trigonal cadmium zinc telluride Cd2ZnTe3 in #156, point defect Ga_Zn, 1 in 4
functional: GGA-PBE
remark: doubtful: the moment doesn't fit the electron count, so bands are partly filled on this k-mesh
net magnetic moment of the simulation cell (spin only): 0.666 μ_B
largest atomic spin magnetic moment: 0.137 μ_B

GeSiN2O in Cm, C substituting for N (next to 2 Ge and 1 Si), 1 in 12
functional: GGA-PBE
net magnetic moment of the simulation cell (spin only): 1 μ_B
largest atomic spin magnetic moment: 0.431 μ_B